First-principles data

With DFT (r2SCAN), we obtain for ScGd2O4Cl (I4mm) a computed band gap Eg of 2.8 eV.

Calculations on Ga5AlB6O18 (P-3) with DFT (r2SCAN) yield a shear modulus of 122 GPa and a Young's modulus of 309 GPa.

Calculations on Sr12O11 (110) (P4/mmm) with r2SCAN+rVV10 yield a surface formation energy of 0.6 J m-2.

Calculations on 1T-Ta2CS2 (P-3m1) with r2SCAN+rVV10 yield a volumetric mass density of 9.08 g/cm³, an atomisation energy per atom of 7.19 eV per atom and a DOS(EF) of 0.26 per eV per atom.

Calculations on Mg3Sc (Amm2) with DFT (r2SCAN) yield a magnetic moment per atom of 0.0 Bohr magnetons per atom.

With DFT (r2SCAN), we obtain for Al9Co2Sr (P6/mmm) a volumetric mass density of 3.58 g/cm³, an energy relative to competing phases of -53 meV atom⁻¹, an atomisation energy per atom of 4.03 eV per atom and a DOS(EF) of 0.13 per eV per atom. As measured, Al9Co2Sr (P6/mmm) has a density of 3.49 g/cm³ (single crystal, measured density).

Calculations on Ag2Y (I4/mmm) with DFT (r2SCAN) yield an atomic volume of 21 Å³ per atom.

With DFT (r2SCAN), we obtain for the (411) surface of α-Ta5Si3 (I4/mcm) a WF of 4.1 eV.

With DFT (r2SCAN), we obtain for the (20-21) surface of Pt2Si3 (P63/mmc) a surface formation energy of 1.2 J m-2.

Calculations on Al3BC (P63/mmc) with r2SCAN+rVV10 yield a formation energy of -0.2 eV per atom.

With DFT (r2SCAN), we obtain for Ru2BeSi (Fm-3m) a volumetric mass density of 8.63 g/cm³, an energy relative to competing phases of -17 meV atom⁻¹, an atomisation energy per atom of 5.83 eV per atom and a DOS(EF) of 0.63 per eV per atom.

Calculations on Pt3In/Ru(0001) under −2% strain at 25 °C and 1 Pa with RPBE (remark: counted from water less hydrogen) yield an energy of adsorbed oxygen of 2.08 eV.

With DFT (PBE), we obtain for Au2YBaGe2 (P-6m2) a formation energy of -0.8 eV per atom.

Calculations on MnMo2B4 (Immm) with DFT (r2SCAN) yield an atomic volume of 9 Å³ per atom.

Calculations on HfO2: polar orthorhombic HfO2 with 1 N and 3 H added, and 1 O removed, in charge state −1, structure 421897 with PBEsol yield an E − E_start of -0.25 eV.

Calculations on IrTaTe2 (P3m1) with hybrid DFT (HSE06) yield a computed min. direct gap of 1.18 eV.

With hybrid DFT (HSE06), we obtain for BiCa2F (P21/c) a computed min. direct gap of 1.82 eV.

With DFT (PBE), we obtain for AlIr2B2 (101) (I4/mmm) a WF of 4.3 eV.

Calculations on rhombohedral LaOF (R-3m) with DFT (r2SCAN) yield an ε∞ (r2SCAN) of 3.41.

Calculations on L21 AlCu2Sc (110) with DFT (PBE) yield a surface formation energy of 1.4 J m-2.

With hybrid DFT (HSE06), we obtain for AuRbCl3 (C2/m) a magnetic moment per atom of 0.0 Bohr magnetons per atom.

Calculations on ErCu2Ga2 (I4/mmm) with DFT (r2SCAN) yield an atomic volume of 17 Å³ per atom.

With DFT (r2SCAN), we obtain for PtSrP (110) (P21/c) a surface formation energy of 0.8 J m-2.

With hybrid DFT (HSE06), we obtain for ZnSiCl (P-3m1) a computed band gap Eg of 1.5 eV.